First-principles data

According to DFT-r2SCAN, a B dopant on a Si site adjacent to a S dopant on a C site (B_{Si}–S_{C}) in 4H-silicon carbide (P63mc) (4H structure, charge state +1, at the silicon site coordinated by 4 C at 1.88 to 1.89 Å and the carbon site coordinated by 4 Si at 1.88 to 1.90 Å) has a ⟨q_Bader⟩ over 2 C atoms at 3.9 Å from the defect centre of -2.73 e and a ⟨q_Bader⟩ over 2 C atoms at 4.1 Å from the defect centre of -2.73 e.

According to r2SCAN on r2SCAN+rVV10 geometries, a surface C atom (bonded to 3 C, and to O of the adsorbate; 0.1 Å above the adsorbate-free surface's top heavy atom) beside reacted H2O (split into OH (on C) and H (on C)) on bare diamond(100), with symmetric dimers (2×1) (coverage 0.99 per nm²) (remark: other products may be lower) has an initial-state Bader charge of C (no core hole) of 0.61 e and a final-state Bader charge of C, including the core-hole charge of -0.40 e.

At the r2SCAN on r2SCAN+rVV10 geometries level, a C atom (bonded to 3 H and N; one of 3 alike) of intact adsorbed NMe3 on adsorbate-free Ge(100) with buckled Ge-Ge dimers in a p(2×2) arrangement (surface coverage 0.78 nm⁻²) shows an initial-state Bader charge of C (no core hole) of 0.23 e, a final-state Bader charge of C, including the core-hole charge of -0.80 e, an adsorbate Bader electron gain in the core-hole state (overstates charge transfer) of 0.23 and an initial-state C 1s CLS range over like atoms (max − min) of 0.08 eV.

At the r2SCAN on r2SCAN+rVV10 geometries level, a C atom (in C8H20HfN2; bonded to 3 H and C; one of 4 alike) of the adsorbed product of the step O-Hf(NEt2)3* + H → O-Hf(NEt2)2* + HNEt2 (earlier: Hf(NEt2)4 binds at O-H and loses NEt2 as HNEt2) on α-cristobalite SiO2 (101) with silanol number αOH = 4.9 nm⁻² (single silanols) (surface coverage 0.61 nm⁻²) (remark: the product may have lower forms) shows an initial-state Bader charge of C (no core hole) of 0.00 e, a final-state Bader charge of C, including the core-hole charge of -1.10 e, an adsorbate Bader electron gain in the core-hole state (overstates charge transfer) of 0.11 and an initial-state C 1s CLS range over like atoms (max − min) of 0.46 eV.

At the r2SCAN on r2SCAN+rVV10 geometries level, a C atom (in C2H3O2; bonded to 3 H and C) of the adsorbed product of the step OH* + AcOH → OAc* + H2O on hydroxylated β-Ga2O3(010) surface with 5.8 terminal and 5.8 bridging OH groups per nm² (surface coverage 0.73 nm⁻²) (remark: the product may have lower forms) shows an initial-state Bader charge of C (no core hole) of 0.01 e, a final-state Bader charge of C, including the core-hole charge of -1.14 e and an adsorbate Bader electron gain in the core-hole state (overstates charge transfer) of 0.12.

According to r2SCAN on r2SCAN+rVV10 geometries, a C atom (in C12H29N3Ta; bonded to 3 H and C; one of 7 alike) of the adsorbed product of the step O-H* + Ta(NtBu)(NEt2)3 → O-Ta(NtBu)(NEt2)2* + HNEt2 on hexagonal La2O3(0001) hydroxylated to 10.0 OH groups/nm² (surface coverage 0.83 nm⁻²) (remark: one of several forms of this termination; the surface is metastable, as it has a lower form; the product may have lower forms; a little less sure, as it converged slowly) has a final-state Bader charge of C, including the core-hole charge of -1.10 e and an adsorbate Bader electron gain in the core-hole state (overstates charge transfer) of 0.11.

At the DFT-r2SCAN level, a C atom (bonded to 6 Ti at 2.02 to 2.15 Å; 3.0 Å from the defect's centre; 2.1 Å into the electrode from the electrode's other outer plane) at interstitial F (4.1 Å into the electrode from the electrode's outer plane) in a stack of monoclinic HfO2(001) between Ti3AlC(001) electrodes (remark: one small model of the interface; the stack's own moments are left out) shows a ground-state atoms-in-molecules (AIM) charge on C of -2.32 e.

According to r2SCAN on r2SCAN+rVV10 geometries, a C atom (bonded to 3 H and C; one of 6 alike) of intact adsorbed W(NtBu)2(NMe2)2 on bare Mo(110) slab (surface coverage 0.65 nm⁻²) (remark: partly dissociated, with a bond stretched by over 18%; at best metastable, as a reacted form is lower) has an initial-state Bader charge of C (no core hole) of -0.02 e, a final-state Bader charge of C, including the core-hole charge of -1.10 e, an adsorbate Bader electron gain in the core-hole state (overstates charge transfer) of 0.56 and an initial-state C 1s CLS range over like atoms (max − min) of 0.43 eV.

At the r2SCAN on r2SCAN+rVV10 geometries level, a C atom (in C6H7; bonded to 3 C, and to Ni of the surface) of reacted Pt(MeCp)Me3 (split into C2H6Pt (on Ni and Si), C6H7 (on Ni and Si) and CH3 (on Si)) on bare NiSi(010), in the setting Pnma, whose b is the shortest axis (coverage 0.89 per nm²) (remark: the thin slab distorts; the surface is metastable, as it has a lower form; other products may be lower) shows an initial-state Bader charge of C (no core hole) of -0.07 e, a final-state Bader charge of C, including the core-hole charge of -1.20 e and an adsorbate Bader electron gain in the core-hole state (overstates charge transfer) of 0.81.

According to r2SCAN on r2SCAN+rVV10 geometries, a C atom (in CHO2; bonded to H and 2 O) of the adsorbed product of the step OH* + HCOOH → O2CH* + H2O on hydroxyl-terminated wurtzite ZnO(0001) with bridging OH at a surface density of 5.6 nm⁻² (surface coverage 0.92 nm⁻²) (remark: the slab has an unscreened polarization field; the product may have lower forms) has an initial-state Bader charge of C (no core hole) of 1.67 e.

According to r2SCAN on r2SCAN+rVV10 geometries, a C atom (in C2H5; bonded to 3 H and C; one of 2 alike) of the adsorbed product of the step ZnEt* → Zn* + Et* (earlier: ZnEt2 dissociates at its bond to Et) on bare Pt(111) slab (surface coverage 0.94 nm⁻²) (remark: the program warned about the relaxation's electronic state; the product may have lower forms) has an initial-state Bader charge of C (no core hole) of -0.01 e, a final-state Bader charge of C, including the core-hole charge of -1.12 e, an adsorbate Bader electron gain in the core-hole state (overstates charge transfer) of 0.57 and an initial-state C 1s CLS range over like atoms (max − min) of 0.06 eV.

According to r2SCAN on r2SCAN+rVV10 geometries, a C atom (bonded to 3 H and Si; one of 3 alike) of intact adsorbed SiMe3(NMe2) on bare Ta(110) slab (surface coverage 0.81 nm⁻²) has an initial-state Bader charge of C (no core hole) of -0.71 e and an initial-state C 1s CLS range over like atoms (max − min) of 0.36 eV.

At the DFT-r2SCAN level, a C dopant on a N site (C_{N}) in h-boron nitride (at the measured lattice, charge +1, atom: C with 3 B at 1.53 Å, part of the defect) shows a ground-state partial charge on carbon from Bader analysis of -1.85 e.

According to r2SCAN on r2SCAN+rVV10 geometries, a C atom (in a molecule with no bond to the surface; bonded to 3 H and N; one of 8 alike) of intact adsorbed Hf(NMe2)4 on β-Si3N4(0001) with 6.0 NH2 and 6.0 NH per nm² (coverage 0.67 per nm²) has an initial-state Bader charge of C (no core hole) of 0.44 e, a final-state Bader charge of C, including the core-hole charge of -0.71 e, an adsorbate Bader electron gain in the core-hole state (overstates charge transfer) of 0.05 and an initial-state C 1s CLS range over like atoms (max − min) of 0.48 eV.

According to r2SCAN on r2SCAN+rVV10 geometries, a C atom (in C5HF6O2; bonded to O and 2 C; one of 2 alike) of reacted hexafluoroacetylacetone (enol) (split into C5HF6O2 (on Hf) and H (on O)) on fluorinated (001) surface of monoclinic HfO2 with a bridging F coverage of 7.6 nm⁻² (surface coverage 0.95 nm⁻²) (remark: one of several forms of this termination; the surface is metastable, as it has a lower form; other products may be lower; less sure, as electrons probably drifted into a level that the hole pulls down) has a final-state Bader charge of C, including the core-hole charge of -0.26 e and an adsorbate Bader electron gain in the core-hole state (overstates charge transfer) of 0.18.

According to r2SCAN on r2SCAN+rVV10 geometries, a C atom (in C7H9; bonded to H and 2 C, and to Ir of the surface; C-C 1.49 to 1.50 Å, C-surface Ir 2.12 Å) of the adsorbed product of the step Ru(EtCp)2 → Ru(EtCp)* + EtCp* on bare Ir(111) (coverage 0.98 per nm²) (remark: the product may have lower forms) has an initial-state Bader charge of C (no core hole) of -0.05 e, a final-state Bader charge of C, including the core-hole charge of -1.04 e and an adsorbate Bader electron gain in the core-hole state (overstates charge transfer) of 0.92.

At the r2SCAN on r2SCAN+rVV10 geometries level, a C atom (in C12H33N4Zr; bonded to 2 H, N and C; one of 4 alike) of reacted Zr(NEtMe)4 (turned into C12H33N4Zr (with H from the slab, on O)) on amorphous Al2O3 surface at a coverage of 7.2 OH per nm² (surface coverage 0.45 nm⁻²) (remark: one small patch, and a learned potential made the glass; the surface is metastable, as it has a lower form; other products may be lower) shows an initial-state Bader charge of C (no core hole) of 0.46 e, a final-state Bader charge of C, including the core-hole charge of -0.70 e, an adsorbate Bader electron gain in the core-hole state (overstates charge transfer) of 0.06 and an initial-state C 1s CLS range over like atoms (max − min) of 0.47 eV.

According to r2SCAN on r2SCAN+rVV10 geometries, a C atom (in C5H9N2, which has no bond to the surface; bonded to H and 2 N) of reacted 1,3-dimethylimidazol-2-ylidene (turned into C5H9N2 (with H from the slab, with no bond to the surface)) on anatase TiO2(001) hydroxylated to 4.7 terminal OH groups/nm² (surface coverage 0.78 nm⁻²) (remark: the real surface's full reconstruction is left out; other products may be lower) has an initial-state Bader charge of C (no core hole) of 1.09 e, a final-state Bader charge of C, including the core-hole charge of -0.15 e and an adsorbate Bader electron gain in the core-hole state (overstates charge transfer) of 0.08.

At the r2SCAN on r2SCAN+rVV10 geometries level, a C atom (bonded to O, and to Al of the surface) of intact adsorbed CO on AlN(0001) with 0.75 F per top-layer Al atom (surface coverage 1.00 nm⁻²) (remark: the slab has an unscreened polarization field; a bond of the surface opens) shows an initial-state Bader charge of C (no core hole) of 1.03 e.

According to r2SCAN on r2SCAN+rVV10 geometries, a C atom (bonded to H and 2 C, and to Ni of the surface) of adsorbed MgCp2 (with a ligand detached from its metal) on bare NiAl(110) (coverage 1.08 per nm²) (remark: partly dissociated, with a bond stretched by over 18%) has an initial-state Bader charge of C (no core hole) of -0.13 e, a final-state Bader charge of C, including the core-hole charge of -1.23 e and an adsorbate Bader electron gain in the core-hole state (overstates charge transfer) of 0.64.

At the DFT-r2SCAN level, interstitial C in Ta2N (P-31m) (another low site, C next to 6 Ta, host N displaced off the lattice sites, 2.14 Å from the nearest ideal Ta site) shows a Bader charge on C of -1.97 e and a volume of the C atom's Bader basin of 10.6 Å³.

According to r2SCAN on r2SCAN+rVV10 geometries, a C atom (bonded to H, O and 2 C) of intact adsorbed iPrOH on clean MgO(100) slab (surface coverage 0.71 nm⁻²) has an initial-state Bader charge of C (no core hole) of 0.53 e, a final-state Bader charge of C, including the core-hole charge of -0.60 e and an adsorbate Bader electron gain in the core-hole state (overstates charge transfer) of 0.12.

According to DFT-r2SCAN, an added C atom (bonded to 1 Al at 1.89 Å and 4 Mo at 2.01 to 2.34 Å; 0.9 Å outside the electrode's outer plane) at C on O's site (0.9 Å outside the electrode's outer plane) in a stack of Mo(110)/a-Al2O3/Mo(110) stack with 6.2 extra O atoms per nm² (remark: one small model of the interface; the stack has a lower, rebuilt form; includes a wider rearrangement of the stack; atoms move off their sites) has a ground-state atoms-in-molecules (AIM) charge on C of -1.82 e.

According to r2SCAN on r2SCAN+rVV10 geometries, a C atom (bonded to H, N and C, and to Zr of the surface) of intact adsorbed pyrrole on surface-hydroxylated m-ZrO2(-111) (4.5 OH_br/nm²) (surface coverage 0.75 nm⁻²) has an initial-state Bader charge of C (no core hole) of 0.23 e, a final-state Bader charge of C, including the core-hole charge of -0.82 e and an adsorbate Bader electron gain in the core-hole state (overstates charge transfer) of 0.12.